Crystal; Space group; Functional; Result
cesium silver bromide Cs5AgBr4; I4/mmm; PBEsol; "elastic stiffness coefficient c13 3.22 GPa; elastic stiffness coefficient c33 26.85 GPa; elastic stiffness coefficient c44 2.72 GPa; VRH Poisson's ratio 0.301; polycrystalline P-wave velocity 2.165 km/s; transverse sound velocity vt of the polycrystalline aggregate 1.155 km/s"
Sn2Ge2SSe7; P3m1; r2SCAN+D3(BJ); computed energy gap between occupied and unoccupied states 0.171 eV